cadmium(II) telluride, chlorine incorporated on the tellurium sublattice (Cl_Te), charge +1, atom: Te with 4 Cd at 2.80 to 2.87 Å, 4.6 Å from the defect by PBEsol ΔSCF on r2SCAN geometries (remark: such values missed their lab check, which had only other elements) → Te 3d core-level shift (CLS) referenced to the ideal bulk crystal 0.29 eV
elemental silicon, pair made of tellurium at a substitutional site and tellurium at a substitutional site (Te_Si–Te_Si), charge +2, atom: Te with 3 Si at 2.58 Å, part of the defect by HSE06 ΔSCF on r2SCAN geometries (remark: such values missed their lab check, which had only other elements; one k-point can split like atoms by about 0.3 eV) → Te 3d core-level shift with respect to Te_Si in the +2 charge state -0.81 eV
zinc-blende GaAs in F-43m, N on As's site next to Te on As's site, charge +1, atom: Te with 4 Ga at 2.67 to 2.74 Å, part of the defect by HSE06 ΔSCF on r2SCAN geometries (remark: such values missed their lab check, which had only other elements; one k-point can split like atoms by about 0.3 eV) → Te 3d core-level shift with respect to Te_As in the +1 charge state -0.05 eV